Calculated properties

Formula, System, Functional, Remark, Result
clean Ge(111)-2×2 with adatoms, "reaction SiH3Cl(g) → SiH2Cl* + H* (dissociative adsorption; SiH2Cl goes to the Ge rest atom and H to the Ge adatom) at an adatom and the nearest rest atom (bare Ge and bare Ge), 1.66 nm² cell", HSE06-D3(BJ)//r2SCAN+rVV10, not checked against measurements, "adsorption energy of the reactant before it reacts (negative values mean binding) -0.47 eV; reaction energy ΔE, separated reactants → product -0.32 eV; best-site reaction energy, separated reactants to product (best of the sites found) -1.04 eV"
diamond(100)(2×1) with a single H on every dimer atom, "etch step (*C)2(*CH)CH + HF(g) → (*C)2CHF + *CH2 (HF breaking the C-C dimer bond), 1.01 nm² cell", HSE06-D3(BJ)//r2SCAN+rVV10 with a CCSD(T) cluster correction, not checked against measurements, ΔE_ads prior to reaction (< 0 when bound) -0.12 eV; ΔE (separated reactants → product) 1.61 eV